transition-state theory on HSE06-D3(BJ)//r²SCAN+rVV10 gives the reaction Ru(cymene)(chd·H)* + H2 → Ru(chd·H)(H2)* + cymene (with further changes of bonds) on methylated amorphous SiO2 (a model of SiOCH), with 2.8 Si-CH3 and 1.4 OH per nm², carrying the product of O-H* + Ru(cymene)(chd) → O-Ru(cymene)(chd·H)* (1.45 nm² cell, gas at 10 Pa) (remark: not checked against measurements; a lower path may exist; one patch of a glass that a learned potential made; the slab may have a lower form; with estimated vibrations) a log10 of the first-order rate constant for reaction of the adsorbed species, in s⁻¹, at 250 °C of -2.1.
HISS predicts that Zn on La's site in hexagonal La2O3 in P-3m1 (net spin 0 μB at charge -1 and 1 μB at charge -2) (remark: one charge is never the lowest (negative U); one vibration describes it poorly; the host also self-traps holes; such values missed their lab check) has an emission bandwidth at 0 K for hole capture by a center of charge -2 of 0.47 eV.
HSE06 gives the Σ5 (001) twist grain boundary in rock-salt MgO (remark: from thin grains and few k-points, so it can be tenths of an eV off) a computed band gap of 5.49 eV, an energy of the highest occupied state relative to the bulk valence-band top of 0.13 eV and a lowest unoccupied level relative to the bulk CBM of -0.93 eV.
PBEsol + a Boltzmann size-effect model gives Ru2Si in Pnma (averaged over orientations, single crystal with fully diffuse surfaces) (remark: not checked against measurements; its bulk resistivity comes from a calculation that missed its lab check) a ρ(295 K) of a square wire, w = h = 5 nm of 64.9 μΩ-cm, a ρ(295 K) of a square wire, w = h = 10 nm of 51.2 μΩ-cm, a ρ(295 K) of a square wire, w = h = 20 nm of 44.6 μΩ-cm and a ρ(295 K) of a square wire, w = h = 50 nm of 40.8 μΩ-cm.